Simulation summary

According to HSE06, the (0001) surface of AgCu8 (R-3) (12.5 Å film) has an electron work function of 4.52 eV.

According to r²SCAN, a (101)-oriented surface of RhPt5Pd4 (P4/mmm, No. 123) (10.9 Å slab) has an electron work function of 4.98 eV.

At the LDA level, a thin (010)-oriented layer of NiAgSe3 (thickness: approx. 12 Å, indexing: ordered cell) shows an electron work function of 5.23 eV.

According to HSE06, a (010)-oriented surface of CaMg2Cu2 (C2/m, No. 12) (8.1 Å slab) has an electron work function of 3.43 eV.

At the v2-sregTM level, the (110) surface of Sc2RuPd (P4/mmm) (4.6 Å film) shows an electron work function of 3.92 eV.

According to HSE06, a (110)-oriented surface of RhCo2Ni (P4mm, No. 99) (5.4 Å slab) (remark: doubtful: the cells may be in different spin or electronic states, so their differences needn't come from the stated change) has an electron work function of 4.42 eV.

At the r²SCAN+SOC level, a (11-20)-oriented surface of Sc3HfC2Sb2 (P3m1, No. 156) (8.4 Å slab) shows an electron work function of 3.68 eV.

At the PBEsol level, a (10-10) film of KSrBi (about 10 Å thick, with Sb for the outermost Bi) shows an electron work function of 3.46 eV.